Compound, Space group, Case, Theory, Remark, Result
CuNCO, P21/m, +1.5% biaxial strain in the (001) plane, HSE06+D3, -, calculated electronic band gap 4.51 eV
LaCsSeTe, R3m, -, BLYP, without LO-TO splitting, highest phonon wavenumber at q = 0 (without LO–TO splitting) 138 1/cm
Sr₂RuAlO₆ (strontium ruthenium aluminum oxide), Fm3̄m, (001) in-plane biaxial strain of +2%, PBEsol, not the ground state, net magnetic moment μ 0.26 μB per atom
KLiInAs (potassium lithium indium arsenide), R3m, -, PBEsol, -, direction-averaged hole mass m_h (harmonic mean) 0.451 m_e
FeCo₂Sn intermetallic, P4/mmm, -, r2SCAN, -, volume 13.4 Å3/atom
MnFePd₂Ni₄ intermetallic, P4/mmm, -, optB88-vdW, -, electronic DOS in a window of about ±0.2 eV centered on the Fermi energy 0.736 states/eV per atom; near-E_F spin polarization -40.30 %; maximum local spin moment 3.446 μB
Ca4CdSn2, R-3m, -, MS1, -, electronic DOS in a window of about ±0.2 eV centered on the Fermi energy 0.163 states/eV per atom
Mg₄PtCu₃ intermetallic, P4/mmm, -, r2SCAN-L, -, electronic DOS in a window of about ±0.2 eV centered on the Fermi energy 0.307 states/eV per atom